Calculations on a (320)-oriented diselenium diiodide surface (space group Aea2, no. 41) with r2SCAN+rVV10 yield an E$_{surf}$ of 0.22 J/m².
With r2SCAN+rVV10, we obtain for a (110)-oriented MnZnCdTe$_3$ surface (space group Imm2, no. 44) an E$_{surf}$ of 0.47 J/m².
Calculations on a (10$\bar{1}$)-oriented Ni$_2$NbSe$_3$ surface (space group P2$_1$/m, no. 11) (no spin) with r2SCAN meta-GGA yield an E$_{surf}$ of 0.06 J/m².
In the lab, Si3N4 (phase not stated) shows a mean surface energy of 1.8 J/m² (clean powder). With r2SCAN+rVV10, we obtain for a (21$\bar{3}$0)-oriented α-silicon nitride surface (remark: may be polar) an E$_{surf}$ of 3.17 J/m².